Calculated properties

Q: What does r2SCAN+U give for triclinic MgV$_4$O$_8$F$_4$ (P1)?
A: The nearest neighbours (V–O) is 1.64 Å, the nearest neighbours (V–F) is 1.86 Å and the nearest neighbours (Mg–F) is 2.01 Å.

Q: What does r2SCAN give for orthorhombic Sc$_8$Mg (Fmmm)?
A: The nearest neighbours (Sc–Sc) is 3.19 Å and the nearest neighbours (Sc–Mg) is 3.25 Å.

Task: estimate the r2SCAN result for monoclinic ordered Ba$_{0.2}$Sr$_{0.8}$O (C2/m).
Answer: nearest neighbours (Sr–O) 2.52 Å and nearest neighbours (Ba–O) 2.69 Å

Q: What does r2SCAN give for orthorhombic ScAuSi (Pnma)?
A: The nearest neighbours (Au–Si) is 2.50 Å and the nearest neighbours (Sc–Si) is 2.79 Å.